DFT results

Compound, Symmetry, System, Method, Volume [Å³ per atom]
TaNi6Cd, #123, -2% equibiaxial strain in (001), BEEF-vdW, 12.6